Calculated properties

- NiSe (space group P4₂/mmc): r²SCAN lattice constant a 3.490 Å, lattice constant c 6.078 Å, density 6.175 g/cm³, mean distance to the nearest neighbour 2.314 Å, mean distance from Se to its 4 nearest neighbours 2.314 Å; vs experiment: NiSe (phase not stated): density 7.2 g/cm³ (300 K)
- La₂NiPtSi₂ (space group Pc): HSE energy of formation -1.01 eV/atom
- YSc₂In₂N₅ (space group Cm), +1.5% biaxial strain in the (001) plane: HSE theoretical smallest direct gap 2.415 eV
- HfSn2O6 (space group P-31m): LDA+U (remark: without LO-TO splitting) top optical phonon 724 cm-1
- Mg₂Cu₃Zn₃ (space group Amm2): HSE theoretical band gap 0.00 eV
- Fe₂Co₃Mn (space group P4mm): r²SCAN (remark: without LO-TO splitting) top optical phonon 296 cm-1
- RbPbSbCl6 (space group P312), at 1.5 GPa: PET-OMat-S (machine-learned potential) volume 33.3 Å³/atom
- Xe (space group P6₃/mmc), at 4.5 GPa: HSE06+D3 change in volume -41.97 %
- Y2Mn4SnSi3 (space group Amm2): r²SCAN (remark: without LO-TO splitting) top optical phonon 374 cm-1
- Lu₂PtPd (space group Fm3̄m): PET-OMAD-S (machine-learned potential) longitudinal speed of sound in a polycrystal 3.473 km/s, transverse speed of sound in a polycrystal 1.648 km/s, elastic Debye temperature 205.4 K
- CdPbSe₂ (space group P4/mmm): r²SCAN energy of formation -0.61 eV/atom
- TaVAu₆ (space group Cmmm): r²SCAN net moment 0.28 μB/atom
- Na₂InI₃ (space group Immm): GGA-PBEsol lowest optical phonon at the zone centre (negative if imaginary) 29.33 cm⁻¹, mean electronic relative permittivity 4.909, long-wavelength refractive index (mean over directions) 2.216
- ZrPd₂O₆ (space group P3̄1m), -0.5% uniaxial strain along [1-100]: GGA-PBEsol (remark: without LO-TO splitting) top optical phonon 718 cm-1
- TiZr₂N₃ (space group P6₃/mmc): r²SCAN volume 13.3 Å³/atom
- CrB-type YGe, -1.2% uniaxial strain along [100]: GGA-PBEsol volume 21.9 Å³/atom